According to r2SCAN + SOC, p-type transport in tetragonal Ba2LaZn2TaO8 (P4/mmm, tetragonal) (remark: The undoped crystal's own electrons and holes change the coefficient by 10 μV/K or more up to 10¹⁸ per cm³ at 300 K, up to 10¹⁹ at 600 K and up to 10²⁰ at 900 K, and the second set's often at heavier doping and lower temperature too. Those values, of which some even have their sign reversed, hang on the gap, and on giving electrons and holes the same relaxation time. r2SCAN usually makes a gap too narrow. HSE06 gives these bands a gap of 1.27 eV) has an absolute Seebeck coefficient S(T = 300 K) at doping level N = 1e+18 cm⁻³ of 397 μV/K, an absolute Seebeck coefficient S(T = 300 K) at doping level N = 1e+19 cm⁻³ of 332 μV/K, an absolute Seebeck coefficient S(T = 300 K) at doping level N = 1e+20 cm⁻³ of 151 μV/K and an absolute Seebeck coefficient S(T = 300 K) at doping level N = 1e+21 cm⁻³ of 30 μV/K.
At the r2SCAN+rVV10 level, CsYZnTe3 (Cmcm) (at 300 K) shows a median heat-carrier speed in the most thermally conductive direction of 1.2 km s⁻¹ and a median lifetime of phonons carrying heat along the best-conducting direction of 9.9 ps.
According to r2SCAN + SOC, p-type transport in monoclinic Cs2KRh(CN)6 (P21/c, monoclinic) (remark: The holes are so heavy that they may hop rather than move in bands, which the calculation assumes) has an absolute Seebeck coefficient S(T = 900 K) at doping level N = 1e+18 cm⁻³ of 823 μV/K, an absolute Seebeck coefficient S(T = 900 K) at doping level N = 1e+19 cm⁻³ of 625 μV/K, an absolute Seebeck coefficient S(T = 900 K) at doping level N = 1e+20 cm⁻³ of 426 μV/K and an absolute Seebeck coefficient S(T = 900 K) at doping level N = 1e+21 cm⁻³ of 228 μV/K.
According to r2SCAN+rVV10, trigonal BaMg2BiSb (P3m1, trigonal) (at 600 K) has a phonon thermal conductivity of 2.3 W m⁻¹ K⁻¹, a lattice thermal conductivity without isotope scattering of 2.4 W m⁻¹ K⁻¹, a κph with boundary scattering for 100 nm grains of 1.8 W m⁻¹ K⁻¹, a thermal diffusivity due to phonons of 1.9 mm²/s, a constant-volume volumetric heat capacity ρc_v of 1.24 MJ/(m³ K) and a heat-capacity-weighted relative anharmonic linewidth (% of phonon frequency) of 2.0.
At the HSE06 + SOC level, electrons in SrHfO3 (R-3c) shows an absolute Seebeck coefficient S(T = 900 K) at doping level N = 1e+18 cm⁻³ of -666 μV/K, an absolute Seebeck coefficient S(T = 900 K) at doping level N = 1e+19 cm⁻³ of -468 μV/K, an absolute Seebeck coefficient S(T = 900 K) at doping level N = 1e+20 cm⁻³ of -280 μV/K and an absolute Seebeck coefficient S(T = 900 K) at doping level N = 1e+21 cm⁻³ of -129 μV/K.
According to r2SCAN+rVV10, orthorhombic KCoUSe3 (Cmcm, orthorhombic) (at 300 K) has a phonon frequency at 50% of cumulative κ_lat (grain size 100 nm) of 49 cm⁻¹ and a phonon frequency at 90% of cumulative κ_lat (grain size 100 nm) of 125 cm⁻¹.
At the r²SCAN level, LaTiNbO6 (C2) shows a refractive index for light polarized at θ = 61° from z and φ = 0° from x of 2.016, a n (E ∥ b) of 2.251 and a refractive index for light polarized at θ = 29° from z and φ = 180° from x of 2.283.
At the r²SCAN level, KNaThF6 (P-3) shows a max. polar LO freq. of 482 cm⁻¹.